Task: estimate the DFT-r2SCAN result for O-doped GaP (F-43m, 7.7×10²⁰ cm⁻³, 3.12% of P sites substituted) (neutral dopants in a periodic supercell, undoped r2SCAN lattice parameters, without SOC) (remark: not checked against measurements; one dopant per cell can't show mixed charge states).
Answer: number of free carriers each dopant contributes to the host bands 0.00

Q: What does HSE06 on r²SCAN geometries give for Zn2SnO4 (P4122) with Si on 12.5% of the Zn sites (3.1×10²¹ cm⁻³) (periodic array of neutral dopants, site beside 4 O, at the undoped r2SCAN lattice, site symmetry 1, no spin-orbit coupling) (remark: not checked against measurements; the host is distorted throughout the cell; one dopant per cell can't show mixed charge states)?
A: The number of free carriers each dopant contributes to the host bands is 0.00.

Q: What does TASK on r²SCAN+rVV10 geometries give for 2H-phase WS2 (P63/mmc) with 1.56% Cl-for-S substitution (dopant concentration 5.7×10²⁰ cm⁻³) (layered bulk, q = 0 dopants in a periodic supercell, cell fixed at the host r2SCAN+rVV10 lattice, dopant site m, spin-orbit coupling not included) (remark: not checked against measurements; another form is close in energy, and other methods may prefer it; one dopant per cell can't show mixed charge states)?
A: The number of free carriers each dopant contributes to the host bands is 0.00.

Q: What does LAK on r²SCAN geometries give for InGaZnO4 (R3m) with Sb on 4% of the In sites (4.9×10²⁰ cm⁻³) (crystal with Ga and Zn in separate layers, periodic array of neutral dopants, at the undoped r2SCAN lattice, no spin-orbit coupling) (remark: not checked against measurements; one dopant per cell can't show mixed charge states)?
A: The number of free carriers each dopant contributes to the host bands is 0.00.

Q: What does TASK on r²SCAN geometries give for 3C-SiC (F-43m) with Pb on 3.12% of the Si sites (1.5×10²¹ cm⁻³) (periodic array of neutral dopants, at the undoped r2SCAN lattice, no spin-orbit coupling) (remark: not checked against measurements)?
A: The number of free carriers each dopant contributes to the host bands is 0.00.

Task: estimate the HSE06 on r²SCAN geometries result for InP (F-43m) with 6.25% of the P atoms replaced by As (1.2×10²¹ cm⁻³) (periodic impurity array (q = 0), undoped r2SCAN+rVV10 latt. params., w/o SOC) (remark: not checked against measurements).
Answer: number of free carriers each dopant contributes to the host bands 0.00, calculated E_g (undoped host) 1.389 eV and calculated HOMO–LUMO gap of the doped supercell over the sampled k-points 1.356 eV

Task: estimate the DFT-r2SCAN result for silicon-doped cubic BN (space group F-43m), 1.56% N-site substitution, 1.3×10²¹ cm⁻³ (ordered neutral dopants, r2SCAN lattice parameters of the pristine host, site symmetry 3m, spin-orbit coupling neglected) (remark: not checked against measurements; another form is close in energy, and other methods may prefer it; one dopant per cell can't show mixed charge states).
Answer: number of free carriers each dopant contributes to the host bands 0.00

Task: estimate the HSE06 on r²SCAN+rVV10 geometries result for 2H-MoS2 (P63/mmc) with O on 6.25% of the S sites (2.3×10²¹ cm⁻³) (bulk layered crystal, periodic array of neutral dopants, at the undoped r2SCAN+rVV10 lattice, no spin-orbit coupling) (remark: not checked against measurements).
Answer: number of free carriers each dopant contributes to the host bands 0.00 and calculated E_g (undoped host) 1.489 eV

Q: What does r²SCAN on r²SCAN+rVV10 geometries give for 2H-phase MoTe2 (P63/mmc) with 4.17% Os-for-Mo substitution (dopant concentration 5.4×10²⁰ cm⁻³) (layered bulk, q = 0 dopants in a periodic supercell, cell fixed at the host r2SCAN+rVV10 lattice, dopant site mm2, spin-orbit coupling not included) (remark: not checked against measurements; one dopant per cell can't show mixed charge states)?
A: The number of free carriers each dopant contributes to the host bands is 0.00.

Task: estimate the TASK on r²SCAN geometries result for Ge-doped anatase TiO2 (I41/amd) with 1.56% of the Ti sites substituted (4.6×10²⁰ cm⁻³) (neutral dopants in a periodic supercell, undoped r2SCAN lattice parameters, without SOC) (remark: not checked against measurements).
Answer: number of free carriers each dopant contributes to the host bands 0.00